First-principles data

r2SCAN predicts that UCaLi2Se4 (space group P2/m) has a mean Bader atomic volume of lithium of 4.2 Å^3, a mean Bader atomic volume of calcium of 13.5 Å^3, a mean Bader atomic volume of uranium of 20.7 Å^3 and a mean Bader atomic volume of selenium of 37.0 Å^3. r2SCAN predicts that Ru2NiCeB2 (space group Cmmm) has a magnetic moment at the Ce site of 0.42 Bohr magnetons and a magnetic moment at the Ru site of -0.04 Bohr magnetons. HSE06 predicts that Rb2LiPS4 (space group Fddd) has a theoretical smallest direct band-gap energy E_g,dir of 3.89 eV and a theoretical SOC-corrected band gap of 3.84 eV. HSE06 predicts that GaMnCu2Se4 (space group I-4) has a theoretical energy gap for one spin direction of 2.52 eV. r2SCAN predicts that ZrScCa2As4 (space group P2/m) has a mean Bader atomic volume of calcium of 13.8 Å^3, a mean Bader atomic volume of scandium of 11.3 Å^3, a mean Bader atomic volume of zirconium of 14.5 Å^3 and a mean Bader atomic volume of arsenic of 33.1 Å^3. r2SCAN+rVV10 predicts that C15H11BrO2S (space group P-1) has a G of 4.2 GPa, a Young's modulus E of 11.4 GPa, a Poisson ratio (ν) of 0.35, a density of 1.77 g/cm³, a modulus of hydrostatic compression of 11.5 GPa and a universal anisotropic index of 8.4. r2SCAN+U predicts that LiMnF4 (space group P21/c) has a band gap pressure coefficient of -24.9 meV/GPa, a theoretical hydrostatic deformation potential of the gap (dE_g/dlnV) of 1.58 eV, a theoretical dE_g^dir/d ln V of 1.24 eV, a d ln μ/d ln V of the magnetic moment μ of 0.04 and a modulus of hydrostatic compression of 63.4 GPa. r2SCAN+U gives NiTlFrF6 (space group Imma) a formation enthalpy of -2.37 eV/atom. r2SCAN+U shifted to the HSE06 gap gives V2CsP5O16 (space group Pc) an index of refraction at 32° to the a-axis for a wavelength of 589 nm of 1.62, a principal index of refraction at λ = 589 nm with vibration direction 54° from c of 1.63 and a n (E ∥ b, λ = 589 nm) of 1.64. r2SCAN gives W2P3 (space group C2/m) an orbital-resolved DOS at E_F for W 5d (eV⁻¹ per W atom) of 0.50 and an orbital-resolved DOS at E_F for P 3p (eV⁻¹ per P atom) of 0.13. r2SCAN predicts that AuPt (space group Cmmm) has a DOS at E_F of 0.53 per eV per atom. r2SCAN gives Pt2PdIrBa8 (space group Cmmm) a bulk elastic modulus of 25 GPa.